compound, case, functional, remark, result
amorphous Al₂O₃ with 7.2 OH/nm², "reaction O-H* + AlMe2(OiPr) → O-AlMe(OiPr)* + CH4 (AlMe2(OiPr) = isopropoxodimethylaluminium), supercell area of 1.11 nm²", HSE06-D3(BJ)//r2SCAN+rVV10, r2SCAN+rVV10 missed its lab check on barriers; includes a surface proton's move; one patch of a glass that a learned potential made; the slab has a lower form, activation energy from the adsorbed state 0.78 eV
"SiOCH, modeled as methylated amorphous SiO₂ with 2.8 Si-CH₃ and 1.4 OH per nm²", "reaction C6H15Si* + H2 → C6H16Si + H* at a full inhibitor layer of butyl(dimethylamino)dimethylsilane (bound by SiMe2(nBu)(NMe2) + H* → SiC6H15* + C2H7N; 0.7 per nm²), supercell area of 1.45 nm²", rev-vdW-DF2//r2SCAN+rVV10, r2SCAN+rVV10 missed its lab check on layers' densities and losses; one patch of a glass that a learned potential made; the slab may have a lower form, "activation energy from the adsorbed state 2.50 eV; transition-state energy referenced to the reactants at infinite separation 2.46 eV; final-state energy with products adsorbed, relative to reactants at infinite separation 1.03 eV; ΔEr for non-interacting reactants going to non-interacting products 1.58 eV; reaction energy for desorption of the gaseous product 0.55 eV"